With r2SCAN meta-GGA, we obtain for an O atom (bonded to 1 In and 2 Ga; 3.45 Å from the defect) at an O vacancy (charge +2; the missing O was bonded to 2 Ga and 1 Zn; nearest metals Ga at 2.1 Å, Ga at 2.7 Å, Zn at 2.7 Å, Ga at 3.4 Å and Zn at 3.9 Å) in a-InGaZnO4 cooled at a rate of 270 × 10¹² K/s (remark: such values missed their lab check; a learned potential made the glass) an oxygen-17 quadrupolar coupling C_Q of -5.04 MHz and a quadrupole asymmetry parameter η of 0.77.